First-principles data

| compound | symmetry | functional | effective mass of electrons at an angle of 9° to [11−1] [m0] | electron eff. mass (26° off the (100) normal) [m0] | effective mass of electrons at an angle of 11° to [1−1−1] [m0] |
|---|---|---|---|---|---|
| Ag2Cd3O14P4 | #2 | r²SCAN | 0.42 | 0.45 | 0.48 |